First-principles data

compound & symmetry & system & method & remark & result \\
\hline
amorphous HfO2 with 6.7 OH per nm² & - & reaction HfCl4 → HfCl3* + Cl* at a full inhibitor layer of benzenethiol (bound by PhSH + OH* → C6H5S* + H2O; 4.2 per nm²), 1.19 nm² cell & r2SCAN+rVV10 & not checked against measurements; one patch of a glass that a learned potential made & TS energy relative to separated reactants 0.34 eV; E$_{TS}$ − E$_{IS}$, with the adsorbed state as initial state (IS) 0.93 eV; E$_{TS}$(inhibited) − E$_{TS}$(uninhibited), each at its best site 2.62 eV; reaction energy from the separated reactants to the adsorbed products 0.11 eV \\
low-density non-crystalline InGaZnO$_{4}$ (mass density 5.24 g/cm³) & - & O atom (bonded to 1 In and 2 Ga; 3.85 Å from the defect) at an O vacancy (charge 0; the missing O was bonded to 2 Ga and 2 Zn; nearest metals Ga at 1.5 Å, Ga at 1.6 Å, Zn at 2.5 Å, Zn at 3.3 Å and Zn at 3.6 Å) & r2SCAN & such values missed their lab check; a learned potential made the glass & C_Q(¹⁷O) 4.88 MHz; electric field gradient asymmetry parameter 0.27 \\
clean Ru(0001) surface & - & reaction Ru(dmbd)(CO)3 → C9H9O3Ru* + H* (by C-H scission; Ru(dmbd)(CO)3 = tricarbonyl(2,3-dimethylbutadiene)ruthenium) at a full inhibitor layer of butanal (bound by butanal → C4H7O* + ½ H2; 3.8 per nm²), 1.57 nm² cell & r2SCAN+rVV10 & not checked against measurements; an unconfirmed saddle; the inhibitors move aside, over an unknown barrier & TS energy relative to separated reactants 0.99 eV; E$_{TS}$ − E$_{IS}$, with the adsorbed state as initial state (IS) 1.60 eV; E$_{TS}$(inhibited) − E$_{TS}$(uninhibited), each at its best site 4.84 eV \\
wurtzite ZnO & P63mc & N on O's site, net spin 2 μB at charge +3 and 1 μB at charge +2 & HISS & one charge is never the lowest (negative U); from an extrapolated curve; such barriers missed their lab check, and real ones can be far lower & classical barrier for electron capture at charge state +3 (configuration-coordinate diagram) 0.07 eV \\
gaseous Ru(allyl)(CO) & - & name: (allyl)(carbonyl)ruthenium & ωB97M-V//ωB97X-D3(BJ) & a ground state's spin is unsure; spin-contaminated & negative-ion energy change on relaxing from the neutral's geometry -0.09 eV \\
gaseous CCl2Br & - & name: bromodichloromethyl radical & ωB97X-D3(BJ) & - & distance between the central C atom and a coordinating Cl atom 1.697 Å; R_C–Br 1.860 Å; bond angle ∠(Br–C–Cl) 118 °; chlorine–carbon–chlorine angle 117 ° \\
clean W(110) surface & - & reaction MoCl5 → MoCl4* + Cl* at a full inhibitor layer of 1-hexene (bound by BuCHCH2 → C6H11* + ½ H2; 3.4 per nm²), 1.48 nm² cell & optB88-vdW//r2SCAN+rVV10 & not checked against measurements; other bonds change too; the inhibitors move aside, over an unknown barrier & reaction energy from the separated reactants to the adsorbed products -3.44 eV \\
initially bare Al(111), after adsorbing 21.8 O per nm² & - & 0.83 nm² cell & r2SCAN+rVV10 & a rebuilt layer, which a real surface needn't reach & back bonds broken per computational cell 26 \\